Simulation summary

According to r2SCAN, HfMgNiPd [Cmm2] has a mean distance from Ni to its 14 nearest neighbours of 2.953 Å.